| crystal | symmetry | system | experimental value | method | remark | result |
|---|---|---|---|---|---|---|
| FeCoPt2Pd2Ni2 | Pmmm, No. 47 | superlattice period 2 + 2 | - | EAM (force field) | - | average volume per atom 12.9 Å³ per atom |
| CdCl2 | - | sheet, two layers, parallel, Cl over a deeper Cl | - | LDA | - | valence band maximum below the vacuum level 8.13 eV |
| AgAuNi2Pd2Sn2 | P3m1, No. 156 | superlattice period 2 + 2 | - | LDA | doubtful: it includes the strain energy of another functional's geometry | formation energy per atom -0.02 eV/atom |
| Mg3O2S | P-3m1 | - | - | PBE | doubtful: it includes the strain energy of another functional's geometry | formation energy per atom -2.09 eV/atom |
| SnPtSe4 | C2/m | - | - | rev-vdW-DF2 | - | average volume per atom 23.8 Å³ per atom |
| MnCoPt3Ni3 | Pmm2, No. 25 | superlattice period 1 + 1 | - | r2SCAN | doubtful: it includes the strain energy of another functional's geometry | formation energy per atom -0.26 eV/atom |
| ordered Mg0.5Zn0.5Se | Pmc21, No. 26 | superlattice period 1 + 1 | - | BLYP+D3 | - | electron effective mass m* 0.15 m0 |
| VPO3 | - | 2D form, bilayer, 180° twist, O on top of O | - | r2SCAN+rVV10 | doubtful | largest local spin magnetic moment μ_spin 2.309 μB |
| PbSiSn2 | R3m, No. 160 | - | - | PET-OMAD-S (machine-learned potential) | - | average volume per atom 32.1 Å³ per atom |
| BiSbTe3 | - | 2D form, two monolayers stacked with a 180° twist, tellurium above deeper-lying tellurium | - | LDA | - | electron affinity (EA) 4.60 eV |
| BaAl4 | I4/mmm, No. 139 | - | formation enthalpy -28 kcal/mol, or -0.243 eV/atom (298 K) | PBEsol | - | formation energy per atom -0.25 eV/atom |
| HfTiZr2N4 | P-6m2 | 2 + 2 superlattice | - | PBE | - | average volume per atom 11.4 Å³ per atom |
| CuAu-ordered AgInS2 | - | - | AgInS2 (chalcopyrite, I-42d): density 5 g/cm³ (X-ray) | PBEsol | - | density 5.004 g cm⁻³; mean nearest-neighbour (NN) spacing 2.488 Å; length of lattice vector a 4.009 Å; cell parameter along the c axis 5.920 Å; mean separation ⟨d⟩ between silver and its 4 closest neighbors 2.500 Å |
| AgSn | R-3m, No. 166 | - | - | PBE+D3(BJ) | - | average volume per atom 21.3 Å³ per atom |
| In6AsPSb4 | P3m1, No. 156 | superlattice period 1 + 1 | - | PBEsol | - | average volume per atom 32.0 Å³ per atom |
| In3Ga3P5As | Cm, No. 8 | superlattice period 2 + 2 | - | rSCAN | - | calculated electronic band gap 1.03 eV |